Computed values

crystal & space group & system & theory & result & observed \\
\hline
Ba2TiO4 (barium orthotitanate) & I4/mmm, tetragonal & - & HSE06 & electronic dielectric constant 4.40; refractive index n 2.10; birefringence magnitude 0.034; reflectivity below the band gap 0.126; electronic part of the polarisability (αel) 13.6 Å³ per formula unit & Ba2TiO4 (P21/c): refractive index 1.954 (at 589 nm, greatest principal value) \\
BaTiO3 & P21/m & electrons & r2SCAN + SOC & (PF/τ)_max (300 K) 10 ×10¹⁰ W/(m K² s); (PF/τ)_max (600 K) 15 ×10¹⁰ W/(m K² s); (PF/τ)_max (900 K) 18 ×10¹⁰ W/(m K² s) & - \\